{"compound": "amorphous 45.5Al2O3-48.5SiO2-6.1Y2O3 (mol%)", "method": "r2SCAN+rVV10", "remark": "a learned potential made the glass", "ρ [g cm⁻³]": 3.070, "Young's modulus E [GPa]": 111.858, "average coordination number of the cations": 4.491, "avg. bond length [Å]": 1.816, "per-atom formation energy [eV per atom]": -3.170}